1. Si3CSn2 (Imm2), (010) face, 17.7 Å film: rSCAN (remark: doubtful: it includes the strain energy of another functional's geometry) surface energy per unit area 1.23 J m-2
2. CsCNS (Pnma), (100) face, 7.9 Å film: SevenNet-0 (machine-learned potential) surface energy per unit area 0.09 J m-2
3. α-quartz GeO2 (P3121), (0001) surface, 5.8 Å film: MACE-MPA-0 (machine-learned potential) surface energy per unit area 1.52 J m-2
4. GaIn2SbAs2 (P3m1), (11-20) face, 6.5 Å film: PBEsol surface energy per unit area 0.49 J m-2
5. SC16 gallium monoarsenide (Pa-3), (110) face, 4.9 Å film: PET-OMAD-S+D3(BJ) (machine-learned potential) (remark: doubtful: the cells may differ in a second way, such as a distortion that only some of them made, so their differences needn't come from the stated change) surface energy per unit area 0.91 J m-2 [experiment: GaAs (zinc-blende, F-43m): surface energy 0.86 J/m² ((110) face)]
6. B11 CuTi, (001) face, 11.8 Å film: PBE surface energy per unit area 2.52 J m-2
7. NiPtCoFe3 (Amm2), (010) face, 3.7 Å film: r2SCAN (remark: doubtful: it includes the strain energy of another functional's geometry) surface energy per unit area 2.38 J m-2
8. nickel monosilicide (Pmmn), (001) face, 14.0 Å film: r2SCAN (remark: doubtful: it includes the strain energy of another functional's geometry) surface energy per unit area 2.05 J m-2
9. yttrium orthoniobate (P2_1), (100) face, 15.3 Å film: PBE (remark: doubtful: it includes the strain energy of another functional's geometry) surface energy per unit area 0.92 J m-2
10. FeB-type zirconium monosilicide, (001) face, 7.9 Å film: BLYP (remark: doubtful: it includes the strain energy of another functional's geometry) surface energy per unit area 1.81 J m-2
11. CaMgGe (F-43m), (110) surface, 14.4 Å film: PET-OMat-S (machine-learned potential) surface energy per unit area 0.67 J m-2
12. HInO2 (Pmn2_1), (110) face, 13.6 Å film: revPBE+D3(BJ) (remark: doubtful: it includes the strain energy of another functional's geometry) surface energy per unit area 1.25 J m-2
13. α-quartz silicon(IV) oxide (P3_221), (0001) face, 5.4 Å film: r2SCAN surface energy per unit area 2.56 J m-2 [experiment: SiO2 (quartz, P3121): mean surface energy 0.78 J/m² (powder)]
14. VNbN2 (P3m1), (11-20) face, 6.2 Å film: WC (remark: doubtful: it includes the strain energy of another functional's geometry) surface energy per unit area 1.71 J m-2
15. iron platinum (R-3m), (11-20) face, 4.0 Å film: SevenNet-l3i5 (machine-learned potential) surface energy per unit area 2.10 J m-2
16. indium monoarsenide, (110) face, 6.6 Å film: r2SCAN (remark: doubtful: it includes the strain energy of another functional's geometry) surface energy per unit area 0.61 J m-2 [experiment: surface energy 0.43 J/m² (single crystal, (110) face, indentation)]